First-principles data

copper (Cu) [Fm-3m], substitutional Mg-P pair (both on Cu sites), supercell of 108 sites, pair distance 2.67 Å, ideal sites 2.53 Å apart, 4 shared host neighbours | r2SCAN (remark: this method missed its lab check on indium's pairs in Cu and Ag) | binding energy E<sub>b</sub> (positive values indicate an attractive interaction) 0.055 eV
In<sub>2</sub>O<sub>3</sub> (amorphous), O atom (bonded to 3 In at 2.13 to 2.26 Å), sample 5, generated by quenching, no defect introduced | r2SCAN (remark: such values missed their lab check; a learned potential made the glass; the sign means little, as η is near 1) | C_Q(¹⁷O) 2.96 MHz | quadrupolar asymmetry 0.95
monoclinic Hf<sub>0.5</sub>Zr<sub>0.5</sub>O<sub>2</sub>, space group P21/c, with Al on 3.12% and P on 3.12% of cation sites, zero pressure, one Hf<sub>15</sub>Zr<sub>15</sub>AlPO<sub>64</sub> SQS | HSE06 on r2SCAN+rVV10 geometries (remark: not checked against measurements) | highest occupied energy level vs. that of the polar Pca2_1 polymorph, aligned on the anions 0.04 eV | CBM position referenced to the CBM of the polar Pca21 phase, using anion alignment -0.06 eV
the aqueous cleavage of the Si-N bond of Si(OH)3-NHSiH3 (a cluster model of silicon nitride) by F⁻, 4 further explicit waters, etchant at 1 mol/L, associative path | ωB97M-V/C-PCM//B3LYP-D4 (remark: this method missed its lab check; in ωB97M-V/SMD it lies below a neighboring minimum, so is no barrier from that side) | free energy of the H-transfer transition state TS3 relative to the isolated reactants at 25 °C 47.2 kJ/mol | relative Gibbs energy of TS4 (Si-N bond breaking, 25 °C, separated reactants set to zero) 32.7 kJ/mol
α-quartz SiO2(0001) with 9.7 F per nm², etch step (*O)SiF3 + Cl(g) → *O• + SiClF3(g) (Cl• breaking the last Si-O back bond, from the Si side; once the site has reacted with 1 HF), 1.44 nm² cell | HSE06-D3(BJ)//r2SCAN+rVV10 (remark: this method missed its lab check on barriers; semilocal DFT tends to lower or remove radicals' barriers) | intrinsic activation energy (relative to the adsorbed reactant) 1.63 eV | reverse activation barrier relative to the adsorbed products 0.51 eV | effective activation energy E<sub>a</sub>,eff (largest uphill climb from any state to a later one, desorption included) 1.63 eV
wurtzite GaN [P63mc], B on Ga's site next to Ca on Ga's site, net spin 2 μB at charge +1 and 1 μB at charge 0 | HISS (remark: the same atoms are lower as another defect) | mass-weighted structural difference ΔQ = (Σ m<sub>i</sub> ΔR_i²)^½ between charge states +1 and 0 1.99 amu^½ Å | largest atom displacement on changing charge state, +1/0 0.14 Å
amorphous mixed oxide of indium, gallium and zinc in the atomic proportions 2:1:3, Zn atom (bonded to 4 O and 1 H; to 4 O without the defect; 1.78 Å from the defect) at interstitial H (charge -1; as H on metal; nearest metals Zn at 1.7 Å, Zn at 1.8 Å, Zn at 1.9 Å, Ga at 3.5 Å and In at 3.5 Å) | HSE06 on r2SCAN geometries (remark: such values missed their lab check; a learned potential made the glass; usually not the lowest form at this charge; includes a lasting rearrangement of the glass) | ⁶⁷Zn C_Q -14.7 MHz
polar orthorhombic (Pca21) HfO2 with Nd on 6.25% of the cation sites and compensating vacancies on 1.56% of the O sites, (001) film at 0% biaxial strain, one quasi-random Hf30Nd2O63 cell | r2SCAN+rVV10 | Bader charge of Nd (average) 2.20 e | Bader charge of Hf (average) 2.73 e | Bader charge of O (average) -1.37 e
amorphous mixed oxide of indium, gallium and zinc in the atomic proportions 1:3:2, O atom (bonded to 1 In, 2 Ga and 1 Zn; 3.93 Å from the defect) at interstitial H (charge -1; as H on metal; nearest metals Ga at 1.6 Å, Zn at 1.8 Å, Ga at 3.1 Å, In at 3.2 Å and Ga at 3.3 Å) | HSE06 on r2SCAN geometries (remark: such values missed their lab check; a learned potential made the glass; usually not the lowest form at this charge; the sign means little, as η is near 1) | C_Q(¹⁷O) -3.30 MHz
CuAu-I ordered InGaAs<sub>2</sub> [P-4m2], vacancy-S pair (V<sub>In</sub>–S<sub>As</sub>), alternating In and Ga (001) layers (actual alloy largely disordered), q = -2, point group Cs | RPBE at r2SCAN's lattice | average distance between the defect S and its 2 neighbouring Ga atoms in a supercell of 64 lattice sites sampled at a single k-point 2.417 Å
AlN(10-10), with one NH2 on each top Al and one H on each top N, Cl atom (bonded to Zr; one of 4 alike) of intact adsorbed ZrCl4, coverage 1.08 per nm² | r2SCAN on r2SCAN+rVV10 geometries | Q<sub>Bader</sub> of Cl (ground state) -0.63 e | Bader charge of Cl with the core hole (hole charge included) 0.08 e | screening electrons gained by the adsorbate with the core hole (Bader count, which overstates charge transfer) 0.16 | range of initial-state Cl 2p3/2 core-level shifts among like atoms (max − min) 0.33 eV
gas-phase reaction HfCpCl3 + Si(NH2)(OSiH3)3 → Hf(NHSi(OSiH3)3)CpCl2 + HCl, second reactant: a molecular model of an amino group on oxide; surface modeled: silicon oxynitride | ωB97X-D3(BJ) (remark: another of the model's groups binds in the highest saddle, which may lie too low) | entropy of activation at 298 K and 1 bar (singlet pathway, from separated reactants) -260.3 J/(mol K) | ΔZPE‡ (singlet, relative to separated reactants) 0.0 kJ/mol
p(2×2)-O/Ir(111) (0.25 ML, fcc hollow), Ti atom (in I3Ti; bonded to 3 I, and to O and 2 Ir of the surface) of reacted TiI4 (split into I3Ti (on Ir and O) and I (on Ir)), coverage 0.98 × 10¹⁴ cm⁻² | r2SCAN ΔSCF on r2SCAN+rVV10 geometries (remark: its lab check passed, but had no case like this; its calibration, in a metal, may not carry over; other products may be lower; less sure for a transition metal in a compound) | E<sub>B</sub>(Ti 2p3/2) (E<sub>F</sub> = 0, calibrated to one experimental line) 455.13 eV
a-SiO<sub>2</sub> (1 OH : 6 Si) with a single Ni interstitial, defect charge +2, energetically preferred site of each cell, arithmetic mean over cells | r2SCAN (remark: the glass is a bond-switching model) | Bader charge of Ni 1.41 e | net spin magnetization 2 μ_B
bare Al(111), surface Al atom (bonded to 2 Al, and to 2 F and N of the adsorbate; 1.4 Å above the adsorbate-free surface's top heavy atom) beside reacted NF3 (split into N (on Al) and 3 × F (on Al)), coverage 0.91 per nm² | RPBE ΔSCF on r2SCAN+rVV10 geometries (remark: its lab check passed, but had no case like this; other products may be lower) | E<sub>B</sub>(Al 2p3/2) (E<sub>F</sub> = 0, calibrated to one experimental line) 73.74 eV | Al 2p3/2 relative binding energy (substrate line set to zero) 1.09 eV
Si(111)-H surface, reaction CH3(g) + H* → CH4(g) (abstraction by a radical) at a surface Si atom, 1.15 nm² supercell | rev-vdW-DF2//r2SCAN+rVV10 (remark: not checked against measurements) | adsorption energy of the reactant before it reacts (negative values mean binding) -0.11 eV | net reaction energy including product desorption, from separated reactants to separated products -1.32 eV | product-complex energy relative to the separated reactants (products adsorbed, not yet desorbed) -1.41 eV | desorption energy of the gas-phase product 0.10 eV